First-principles data

OH-terminated α-cristobalite SiO2(101) with 4.9 single Si-OH groups per nm², band of the antisymmetric Si-O stretch of O bonded to two Si (one mode per cell) at the reacting site after the step O-SiH3* + H2O → O-SiH2(OH)* + H2 (earlier: SiH3(NiPr2) binds at O-H and loses NiPr2 as HNiPr2), simulation cell of 1.6 nm² by PBEsol (remark: such values missed their lab check in r2SCAN+rVV10; the product may have lower forms) → harmonic frequency 1146 cm-1
Ge(100)-(2×1), with one OH and one H on each dimer, and every OH on the same side of the row, band of the Hf-N stretch of N bonded to two C and Hf (mixed with the rock of CH3 bonded to C; rock of CH3 bonded to N; the highest in wavenumber of 3 such; one mode per cell) at the reacting site after the step O-H* + Hf(NEtMe)4 → O-Hf(NEtMe)3* + HNEtMe, 1.3 nm² cell by rev-vdW-DF2 (remark: the product may have lower forms) → harmonic frequency 558 cm-1
sapphire (Al2O3), (C_Al + Ge_Al) complex, charge +2, C3 symmetry, local vibrational mode: the highest of 2, 2-fold degenerate by PBEsol at r2SCAN's lattice (remark: its lab check passed, but had no case like this) → harmonic vibrational frequency 1391 cm-1
clean Si(001)-2×1, band of the symmetric Si-H stretch of SiH2 bonded to two Si (one mode per cell) at the reacting site after the step SiH2(g) → SiH2* (at the two atoms of one dimer (bare Si and bare Si)), 2.4 nm² cell by PBEsol (remark: the product may have lower forms) → harmonic frequency 2120 cm-1